DFT results

At the PBEsol+D3 level, monoclinic Hg3Cd2ZnS3Te3 in Cm (remark: doubtful: it includes the strain energy of another functional's geometry) shows an alloy formation enthalpy from the R3m parent compounds CdHgSTe and ZnHgSTe of -0.288 meV atom⁻¹.
At the r²SCANh level, monoclinic Hg3CdZn2S3Te3 in Cm (remark: doubtful: it includes the strain energy of another functional's geometry) shows an alloy formation enthalpy from the R3m parent compounds CdHgSTe and ZnHgSTe of 1.206 meV atom⁻¹.